formula; symmetry; method; remark; ΔH_f [eV per atom]
ordered WS1.2Se0.8; Cm; HSE06+D3(BJ); doubtful: it includes the strain energy of another functional's geometry; -0.8
Ta-Cr-Mo-Co compound Ta6Cr2MoCo3; Immm; HSE06; -; -0.1
C2 Ga1 O6 Rb1; R-3; HSE06; -; -1.7
SrBaO4; C2/m; MACE-MPA-0 (machine-learned potential); -; -2.0
Ta-Rh compound TaRh; P4/mmm; BEEF-vdW; -; -0.5
ordered Sn0.25Si0.75; Cm; PBEsol; -; 0.1
Mo-Ir-Al compound Mo6IrAl; P4/mmm; PET-MAD-S 1.6 (machine-learned potential); -; -0.1
Ti2C; Cmcm; HSE06; doubtful: it includes the strain energy of another functional's geometry; -0.7